Computed values

[WC] Bi2InFeO6 (space group R3), neutral O vacancy (4-fold site), 30-atom cell: net spin moment of the cell = 15 μB, largest spin moment on one atom = 3.931 μB
[r²SCAN] ordered Cd₀.₇₅Zn₀.₂₅S₀.₅Te₀.₅ (space group P3m1): volume = 28.5 Å³/atom
[LDA] HfSeTe (space group Pm): density of states within about 0.4 eV of the Fermi level = 0.189 states/eV per atom
[LDA] Hf₂Zr₂TaS₁₀ (space group P3̄m1), neutral vacant S site (site 2 of 5), 45-atom cell: density of states within about 0.4 eV of the Fermi level = 0.185 states/eV per atom